First-principles data

PBEsol on HSE06 geometries run on bilayer of a-Hf0.5Zr0.5O2 on top of a-SiO2, O vacancy (charge +2; 0.3 Å into the amorphous Hf0.5Zr0.5O2 from the interface; nearest its centre are O at 1.5 Å, Zr at 2.0 Å and Si at 2.1 Å) in a stack (remark: atoms' shifts narrowly missed their lab check; one small model of the interface; includes a wider rearrangement of the stack; atoms move off their sites) finished: defect-induced O 1s BE shift without final-state effects (one atom 3.0 Å from the defect center, lower signed value of the 2 site types there) = 0.37 eV, defect-induced chemical shift of the oxygen 1s binding energy (initial state, one atom, higher-valued of 2 environments at 3.0 Å from the defect centre) = 0.58 eV, defect-induced O 1s BE shift without final-state effects (one atom 3.2 Å from the defect center, lower signed value of the 2 site types there) = 0.38 eV, defect-induced chemical shift of the oxygen 1s binding energy (initial state, one atom, higher-valued of 2 environments at 3.2 Å from the defect centre) = 0.48 eV, defect-induced initial-state Si 2p CLS of a single atom at 3.2 Å from the centre of the defect = 1.82 eV, defect-induced initial-state Hf 4f CLS of a single atom at 3.4 Å from the centre of the defect = 0.29 eV